Calculations on the (20-1) surface plane of lithium lanthanum germanide LiLa₃Ge₃ [C2/m, No. 12] with DFT-r2SCAN (remark: on (20−1), C next to La, H to Ge and La) yield a DFT-r2SCAN reaction barrier for CH₄ dissociation from the adsorbed molecular precursor of 1.11 eV, an energy barrier for dissociating gaseous CH₄ on the surface (r²SCAN) of 0.925 eV, a final-state energy for CH₄ dissociation onto adjacent sites (r2SCAN) of 0.07 eV and a r2SCAN transition-state energy for CH₄ dissociation of 0.93 eV. With DFT-r2SCAN, we obtain for the (101) surface of KAgSn3 [I4mm] (remark: on the second side of (101), C next to Sn, H to Ag and Sn) a DFT-r2SCAN reaction barrier for CH₄ dissociation from the adsorbed molecular precursor of 2.42 eV, an energy barrier for dissociating gaseous CH₄ on the surface (r²SCAN) of 2.309 eV and a r2SCAN transition-state energy for CH₄ dissociation of 2.31 eV. Calculations on the (110) surface plane of Y-Cd compound Y₂Cd [I4/mmm, No. 139] with DFT-r2SCAN (remark: on (110), next to Y) yield a DFT-r2SCAN reaction barrier for CH₄ dissociation from the adsorbed molecular precursor of 0.74 eV, an energy barrier for dissociating gaseous CH₄ on the surface (r²SCAN) of 0.568 eV, a final-state energy for CH₄ dissociation onto adjacent sites (r2SCAN) of -1.13 eV and a r2SCAN transition-state energy for CH₄ dissociation of 0.57 eV. Calculations on the (110) surface of Sc4TiCo5 [P4/mmm] with DFT-r2SCAN (remark: on (110), C next to Co and Sc, H to Co) yield a DFT-r2SCAN reaction barrier for CH₄ dissociation from the adsorbed molecular precursor of 0.62 eV, an energy barrier for dissociating gaseous CH₄ on the surface (r²SCAN) of 0.436 eV and a r2SCAN transition-state energy for CH₄ dissociation of 0.44 eV. With DFT-r2SCAN, we obtain for the (110) surface of Ga2TeSe2 [I41md] (remark: on (110), C next to Ga, H to Ga and Se) a DFT-r2SCAN reaction barrier for CH₄ dissociation from the adsorbed molecular precursor of 1.58 eV, an energy barrier for dissociating gaseous CH₄ on the surface (r²SCAN) of 1.5 eV and a r2SCAN transition-state energy for CH₄ dissociation of 1.50 eV. Calculations on the (10-10) surface plane of Y-Co-Ni compound YCo₃Ni₂ [P6/mmm, No. 191] with DFT-r2SCAN (remark: on the YCo side of (10−10), next to Co) yield a DFT-r2SCAN reaction barrier for CH₄ dissociation from the adsorbed molecular precursor of 0.78 eV, an energy barrier for dissociating gaseous CH₄ on the surface (r²SCAN) of 0.643 eV and a r2SCAN transition-state energy for CH₄ dissociation of 0.64 eV. Calculations on the (100) surface plane of Sr-Pd-Pb compound SrPd₄Pb₂ [I4/mcm, No. 140] with DFT-r2SCAN (remark: on (100), C next to Pd and Sr, H to Pd) yield a DFT-r2SCAN reaction barrier for CH₄ dissociation from the adsorbed molecular precursor of 1.42 eV, an energy barrier for dissociating gaseous CH₄ on the surface (r²SCAN) of 1.211 eV, a final-state energy for CH₄ dissociation onto adjacent sites (r2SCAN) of 0.80 eV and a r2SCAN transition-state energy for CH₄ dissociation of 1.21 eV. With DFT-r2SCAN, we obtain for Si₃C (101) [P-4m2, No. 115] (remark: on the SiC side of (101), C next to Si, H to C and Si) a DFT-r2SCAN reaction barrier for CH₄ dissociation from the adsorbed molecular precursor of 1.35 eV, an energy barrier for dissociating gaseous CH₄ on the surface (r²SCAN) of 1.288 eV and a r2SCAN transition-state energy for CH₄ dissociation of 1.29 eV.